First-principles data

Calculations on calcium replacing indium in bixbyite In$_{2}$O$_{3}$ in Ia$\bar{3}$, no. 206 (In site with C2 symmetry, charge state +1, free-carrier scattering neglected, defect concentration 1 × 10²⁰ cm⁻³) with HSE06 (partly with r2SCAN force constants) + T-matrix and Boltzmann transport (remark: the same calculation in r2SCAN missed its lab check on dopants that give free carriers; the defect's scattering is probably a little low) yield a lattice thermal conductivity κ$_{L}$ at 200 K of 17.4 W/mK, a lattice thermal conductivity κ$_{L}$ at 400 K of 8.34 W/mK and a lattice thermal conductivity κ$_{L}$ at 600 K of 5.79 W/mK.
Calculations on chromium replacing aluminum in zinc-blende AlP in F$\bar{4}$3m, no. 216 (1 × 10^20 defects per cm^3, each with charge +1 and 2 unpaired electrons, no phonon scattering by free carriers) with HSE06 (partly with r2SCAN force constants) + T-matrix and Boltzmann transport (remark: the same calculation in r2SCAN missed its lab check on dopants that give free carriers; the defect's scattering is probably a little low; leaves out scattering by the defect's spin or reorientation) yield a lattice thermal conductivity κ$_{L}$ at 200 K of 94.7 W/mK, a lattice thermal conductivity κ$_{L}$ at 400 K of 49.0 W/mK and a lattice thermal conductivity κ$_{L}$ at 600 K of 33.6 W/mK.
Calculations on an interstitial aluminum atom in zinc-blende BN (defects of charge +1 at 1 × 10²⁰ cm⁻³, no scattering by free electrons or holes) with PBEsol (partly with r2SCAN force constants) + T-matrix and Boltzmann transport (remark: the same calculation in r2SCAN missed its lab check on dopants that give free carriers; the defect's scattering is probably a little low; from a small supercell, whose images affect the defect strongly) yield a lattice thermal conductivity κ$_{L}$ at 200 K of 309 W/mK, a lattice thermal conductivity κ$_{L}$ at 400 K of 205 W/mK and a lattice thermal conductivity κ$_{L}$ at 600 K of 187 W/mK.
With PBEsol (partly with r2SCAN force constants) + T-matrix and Boltzmann transport, we obtain for bismuth replacing magnesium in rock-salt MgO (defects of charge +3 at 1 × 10²⁰ cm⁻³, no scattering by free electrons or holes) (remark: the same calculation in r2SCAN missed its lab check on dopants that give free carriers; the defect's scattering is probably a little low) a lattice thermal conductivity κ$_{L}$ at 200 K of 41.8 W/mK, a lattice thermal conductivity κ$_{L}$ at 400 K of 26.0 W/mK and a lattice thermal conductivity κ$_{L}$ at 600 K of 18.2 W/mK.
With HSE06 (partly with r2SCAN force constants) + T-matrix and Boltzmann transport, we obtain for platinum replacing aluminum in 2H-AlN (orientation-averaged, defect charge +1, spin moment 2 μ$_{B}$, concentration 1·10²⁰ cm⁻³, neglecting scattering by free electrons and holes) (remark: the same calculation in r2SCAN missed its lab check on dopants that give free carriers; the defect's scattering is probably a little low; leaves out scattering by the defect's spin or reorientation) a lattice thermal conductivity κ$_{L}$ at 200 K of 124 W/mK, a lattice thermal conductivity κ$_{L}$ at 400 K of 88.2 W/mK and a lattice thermal conductivity κ$_{L}$ at 600 K of 67.0 W/mK.
With HSE06 (partly with r2SCAN force constants) + T-matrix and Boltzmann transport, we obtain for interstitial Al in diamond cubic Si in Fd-3m (charge +2, 1 unpaired electron, no free-carrier scattering, 1e20 defects/cm³) (remark: the same calculation in r2SCAN missed its lab check on dopants that give free carriers; leaves out scattering by the defect's spin or reorientation) a lattice thermal conductivity κ$_{L}$ at 200 K of 186 W/mK, a lattice thermal conductivity κ$_{L}$ at 400 K of 85.6 W/mK and a lattice thermal conductivity κ$_{L}$ at 600 K of 57.0 W/mK.
With HSE06 (partly with r2SCAN force constants) + T-matrix and Boltzmann transport, we obtain for W on In's site in wurtzite InN in P63mc (charge +3, no free-carrier scattering, 1e20 defects/cm³, averaged over directions) (remark: the same calculation in r2SCAN missed its lab check on dopants that give free carriers; the defect's scattering is probably a little low; from a small supercell, whose images affect the defect strongly) a lattice thermal conductivity κ$_{L}$ at 200 K of 77.1 W/mK, a lattice thermal conductivity κ$_{L}$ at 400 K of 42.6 W/mK and a lattice thermal conductivity κ$_{L}$ at 600 K of 30.4 W/mK.
With HSE06 (partly with r2SCAN force constants) + T-matrix and Boltzmann transport, we obtain for gold replacing gallium in zinc-blende GaAs in F$\bar{4}$3m, no. 216 (1×10^20 uncharged defects per cm³, each with 2 unpaired electrons) (remark: the same calculation in r2SCAN missed its lab check; leaves out scattering by the defect's spin or reorientation; rough, as its electronic state depends on the k-points) a lattice thermal conductivity κ$_{L}$ at 200 K of 21.7 W/mK, a lattice thermal conductivity κ$_{L}$ at 400 K of 13.9 W/mK and a lattice thermal conductivity κ$_{L}$ at 600 K of 10.3 W/mK.
With r2SCAN + T-matrix and Boltzmann transport, we obtain for sodium replacing indium in ZnInGaO$_{4}$ in R3m, no. 160 (ordered supercell, charge state 0, 1E+20 defects/cc, isotropic average) (remark: this method missed its lab check; the real, disordered material conducts heat much less well) a lattice thermal conductivity κ$_{L}$ at 200 K of 23.9 W/mK, a lattice thermal conductivity κ$_{L}$ at 400 K of 12.3 W/mK and a lattice thermal conductivity κ$_{L}$ at 600 K of 8.38 W/mK.
Calculations on a substitutional zinc dopant in C in Fd$\bar{3}$m, no. 227 (1×10^20 uncharged defects per cm³, each with 2 unpaired electrons) with r2SCAN + T-matrix and Boltzmann transport (remark: this method missed its lab check; leaves out scattering by the defect's spin or reorientation; rough, as its spin state depends on the k-points) yield a lattice thermal conductivity κ$_{L}$ at 200 K of 339 W/mK, a lattice thermal conductivity κ$_{L}$ at 400 K of 332 W/mK and a lattice thermal conductivity κ$_{L}$ at 600 K of 330 W/mK.
With PBEsol (partly with r2SCAN force constants) + T-matrix and Boltzmann transport, we obtain for bromine replacing arsenic in zinc-blende InAs (defects of charge +2 at 1 × 10²⁰ cm⁻³, no scattering by free electrons or holes) (remark: the same calculation in r2SCAN missed its lab check on dopants that give free carriers; the defect's scattering is probably a little low; the host's gap nearly or wholly closes in this functional) a lattice thermal conductivity κ$_{L}$ at 200 K of 16.7 W/mK, a lattice thermal conductivity κ$_{L}$ at 400 K of 9.13 W/mK and a lattice thermal conductivity κ$_{L}$ at 600 K of 6.14 W/mK.
With r2SCAN + T-matrix and Boltzmann transport, we obtain for an interstitial chromium atom in 4H-SiC (4H polytype, charge +1, 1 unpaired electron(s), no free-carrier scattering, 1×10²⁰ defects/cm³, direction-averaged) (remark: this method missed its lab check on dopants that give free carriers; the defect's scattering is probably a little low; leaves out scattering by the defect's spin or reorientation) a lattice thermal conductivity κ$_{L}$ at 200 K of 388 W/mK, a lattice thermal conductivity κ$_{L}$ at 400 K of 161 W/mK and a lattice thermal conductivity κ$_{L}$ at 600 K of 107 W/mK.
Calculations on Ba on Zn's site in wurtzite ZnO in P63mc (neutral, 1e20 defects/cm³, averaged over directions) with PBEsol (partly with r2SCAN force constants) + T-matrix and Boltzmann transport (remark: the same calculation in r2SCAN missed its lab check; may not be converged in the phonon mesh) yield a lattice thermal conductivity κ$_{L}$ at 200 K of 35.0 W/mK, a lattice thermal conductivity κ$_{L}$ at 400 K of 19.4 W/mK and a lattice thermal conductivity κ$_{L}$ at 600 K of 13.1 W/mK.
Calculations on fluorine replacing tellurium in zinc-blende ZnTe (defect charge +1, F in a relaxed off-site position, scattering by free carriers excluded, 1e20 defects per cm³) with r2SCAN + T-matrix and Boltzmann transport (remark: this method missed its lab check on dopants that give free carriers; the defect's scattering is probably a little low) yield a lattice thermal conductivity κ$_{L}$ at 200 K of 8.72 W/mK, a lattice thermal conductivity κ$_{L}$ at 400 K of 5.66 W/mK and a lattice thermal conductivity κ$_{L}$ at 600 K of 4.22 W/mK.
With r2SCAN + T-matrix and Boltzmann transport, we obtain for chlorine replacing phosphorus in zinc-blende InP (uncharged, Cl shifted off its lattice site, akin to an interstitial next to a vacancy, 1E20 defects per cm³) (remark: this method missed its lab check; rough, as an atom is too loosely held to be harmonic) a lattice thermal conductivity κ$_{L}$ at 200 K of 17.5 W/mK, a lattice thermal conductivity κ$_{L}$ at 400 K of 11.3 W/mK and a lattice thermal conductivity κ$_{L}$ at 600 K of 8.49 W/mK.
Calculations on hydrogen replacing antimony in B3 AlSb (uncharged, H shifted off its lattice site, akin to an interstitial next to a vacancy, 1E20 defects per cm³) with PBEsol (partly with r2SCAN force constants) + T-matrix and Boltzmann transport (remark: the same calculation in r2SCAN missed its lab check; rough, as an atom is too loosely held to be harmonic) yield a lattice thermal conductivity κ$_{L}$ at 200 K of 8.41 W/mK, a lattice thermal conductivity κ$_{L}$ at 400 K of 5.96 W/mK and a lattice thermal conductivity κ$_{L}$ at 600 K of 4.69 W/mK.
Calculations on lanthanum replacing gallium in alpha-Ga$_{2}$O$_{3}$ (neutral, La relaxed off-center, defect concentration 1 × 10²⁰ cm⁻³, directionally averaged) with PBEsol (partly with r2SCAN force constants) + T-matrix and Boltzmann transport (remark: the same calculation in r2SCAN missed its lab check; the change in the bonds probably reaches beyond the atoms calculated) yield a lattice thermal conductivity κ$_{L}$ at 200 K of 19.5 W/mK, a lattice thermal conductivity κ$_{L}$ at 400 K of 9.44 W/mK and a lattice thermal conductivity κ$_{L}$ at 600 K of 6.44 W/mK.